DFT results

With N12, we obtain for BaAu₂P₄ [Fddd] (biaxially strained by -1% in the (010) plane) an energy relative to the unstrained structure of 0.829 meV/atom and a ⟨σ∥⟩ (tension positive) of -0.519 GPa.
With DFT-PBEsol, we obtain for wolframite-type MgMoO₄ (biaxially strained by -2.4% in the (001) plane) an energy relative to the unstrained structure of 9.927 meV/atom and a ⟨σ∥⟩ (tension positive) of -6.328 GPa.
With DFT-PBEsol, we obtain for MgCdZn₂O₄ [I4̄m2] ((001) plane strained biaxially by +3%, remaining dimensions unchanged) an energy relative to the unstrained structure of 16.89 meV/atom and a ⟨σ∥⟩ (tension positive) of 8.573 GPa.
Calculations on Sn2HfSiO6 [R3] (-3% biaxial strain in the (0001) plane, other dimensions held) with rVV10 yield an energy relative to the unstrained structure of 23.17 meV/atom and a ⟨σ∥⟩ (tension positive) of -8.369 GPa.
With DFT-PBEsol, we obtain for B3 BeS (biaxially strained by -3% in the (001) plane) an energy relative to the unstrained structure of 15.27 meV/atom and a ⟨σ∥⟩ (tension positive) of -5.785 GPa.
Calculations on SiC [P42/mnm] (+1.6% biaxial strain in the (001) plane, other dimensions held) with GFN1-xTB (tight binding) yield an energy relative to the unstrained structure of 8.094 meV/atom and a ⟨σ∥⟩ (tension positive) of 6.633 GPa.
Calculations on LiBiOSe [P4/nmm] (biaxially strained by -2.25% in the (001) plane) with MS1 yield an energy relative to the unstrained structure of 8.968 meV/atom and a ⟨σ∥⟩ (tension positive) of -3.913 GPa.
Calculations on MgZn₃O₄ [P4̄3m] (-3% axial strain in the [001] direction) with DFT-PBEsol yield an energy relative to the unstrained structure of 1.865 meV/atom and a uniaxial stress (tension positive) of -1.409 GPa.
Calculations on Ga₂PN [P4/mmm] (biaxially strained by -2.4% in the (001) plane) with PET-OMAD-S (machine-learned potential) yield an energy relative to the unstrained structure of 14.15 meV/atom and a ⟨σ∥⟩ (tension positive) of -7.604 GPa.
With r2SCAN+D3(BJ), we obtain for TiSnS₄ [P3̄m1] (biaxially strained by +1.5% in the (0001) plane) an energy relative to the unstrained structure of 4.802 meV/atom and a ⟨σ∥⟩ (tension positive) of 2.436 GPa.
With r2SCAN+rVV10, we obtain for Y2AlInO6 [Cm] (-1% biaxial strain in the (100) plane) an energy relative to the unstrained structure of 2.290 meV/atom and a ⟨σ∥⟩ (tension positive) of -2.921 GPa.
With PET-OMat-S (machine-learned potential), we obtain for Ir₄Ni [R3̄m] (biaxially strained by -2% in the (0001) plane) an energy relative to the unstrained structure of 24.98 meV/atom and a ⟨σ∥⟩ (tension positive) of -15.10 GPa.
With PET-OMat-S (machine-learned potential), we obtain for CaAgZnSi2 [I-4m2] (+3% biaxial strain in the (001) plane) an energy relative to the unstrained structure of 12.30 meV/atom and a ⟨σ∥⟩ (tension positive) of 3.353 GPa.
With r2SCAN+D3(BJ), we obtain for orthorhombic SiS2 [Ibam] (+5.4% shear strain between [100] and [010]) an energy relative to the unstrained structure of 2.512 meV/atom and a tangential stress of 0.615 GPa.
Calculations on AlBNP [Pmc2₁] ((100) plane strained biaxially by +3%, remaining dimensions unchanged) with DFT-PBEsol yield an energy relative to the unstrained structure of 25.34 meV/atom and a ⟨σ∥⟩ (tension positive) of 11.13 GPa.
With DFT-PBEsol, we obtain for MgHgZn2Se4 [P-4m2] (-1.5% biaxial strain in the (001) plane) an energy relative to the unstrained structure of 2.054 meV/atom and a ⟨σ∥⟩ (tension positive) of -0.896 GPa.